DFT results

half-Heusler ZrPdGe in F-43m, Ni substituting for Pd, 1 in 16 | GW (G0W0@PBE) | calculated max. energy gap near E_F: 0.888 eV | calculated HOMO-LUMO gap: 0.888 eV
Ga5Al3As6Sb2 in Pm, monoclinic, neutral Ga_{Sb} center (next to 1 Al and 3 Ga), pure-element reservoirs, 32-atom supercell | hybrid DFT (HSE06) (remark: doubtful: it includes the strain energy of another functional's geometry) | formation energy E_f: 1.8 eV
(1 0 0) Sn2Ge3C surface in Imm2, orthorhombic, 3.9 Å thick film | DFT (LDA) | EA: 4.1 eV
Zr5Zn intermetallic in P4/mmm, tetragonal | PET-MAD-S 1.6 (machine-learned potential) | ΔH_f: -0.1 eV per atom
potassium tantalum bismuth oxide (K4Ta3BiO12) in Im-3m, cubic, neutral O_{i} center, pure-element reservoirs, 40-atom supercell | MACE-MPA-0+D3(BJ) (machine-learned potential) | formation energy E_f: 2.0 eV
Lu3Pd4 intermetallic in R-3, rhombohedral, Cu_{Pd} center (site 2 of 3), 1 of 16 replaced | r2SCAN+D3(BJ)-ATM+SOC | electronic density of states near the Fermi level (within about 0.4 eV): 0.467 states/eV per atom
RuCl2Br in Cc, monoclinic, neutral V_{Cl} center (site 1 of 2), 32 atoms/cell | DFT (r2SCAN) | electronic density of states near the Fermi level (within about 0.4 eV): 0.629 states/eV per atom
magnesium gallium telluride (MgGa2Te4) in R-3m, rhombohedral | PET-OMAD-S (machine-learned potential) (remark: doubtful: it includes the strain energy of another functional's geometry) | ΔH_f: -0.4 eV per atom